hybrid DFT (HSE06) run on calcium tin phosphide Ca4SnP [#123], neutral Ca-on-Sn antisite, 24 atoms per supercell finished: N(E) within ~0.4 eV of EF = 0.464 states/eV per atom
hybrid DFT (HSE06) run on C11b Cr2Al [I4/mmm] finished: N(E) within ~0.4 eV of EF = 0.469 states/eV per atom
DFT (r2SCAN) run on intermetallic Sr3ScIn12 [#123], Cd substitutional on In (site 3 of 5), 1-in-24 replacement finished: N(E) within ~0.4 eV of EF = 0.450 states/eV per atom
DFT (LDA) run on Y2NO [#166], C substitutional on N, 1-in-7 replacement finished: N(E) within ~0.4 eV of EF = 0.241 states/eV per atom
AM05 run on Au5Sn [R32], Mn substituting for Au (next to 9 Au and 3 Sn), 1 in 20 (remark: doubtful) finished: N(E) within ~0.4 eV of EF = 0.311 states/eV per atom, total magnetic moment per cell = 4.72 μ_B
DFT (r2SCAN) run on intermetallic AgIn [#191], neutral In-on-Ag antisite, 36 atoms per supercell finished: N(E) within ~0.4 eV of EF = 0.319 states/eV per atom
r²SCAN+SOC run on In2AlN2As [#44], neutral N-on-As antisite, 30 atoms per supercell finished: N(E) within ~0.4 eV of EF = 0.055 states/eV per atom
DFT (r2SCAN) run on intermetallic Ir3Al4 [#166], neutral vacant Al site (13-fold site), 28 atoms per supercell finished: N(E) within ~0.4 eV of EF = 0.402 states/eV per atom